{"formula": "MgPb2SnTe4", "sg": "No. 10", "case": "neutral Mg interstitial (Mg(i)), relative to the pure elements, supercell of 32 atoms", "xc": "PET-MAD-S 1.6 (machine-learned potential)", "defect formation energy [eV]": 0.44}
{"formula": "SrZrCu10", "sg": "No. 47", "case": "neutral Cu vacancy (V(Cu)) (site 2 of 5), 24-site supercell", "xc": "r²SCAN+rVV10", "density of states within about 0.4 eV of the Fermi level [states/eV per atom]": 0.520}
{"formula": "ThSi2-type YSi2", "case": "Cd incorporated on the Y sublattice (Cd(Y)), site fraction 1/18", "xc": "r2SCAN meta-GGA", "density of states within about 0.4 eV of the Fermi level [states/eV per atom]": 0.410}
{"formula": "NbV2Cr21", "sg": "No. 12", "xc": "HSE06 hybrid DFT", "density of states within about 0.4 eV of the Fermi level [states/eV per atom]": 0.408, "energy of mixing from VCr7 and NbCr7 in the P4/mmm structure [meV/atom]": 3.453}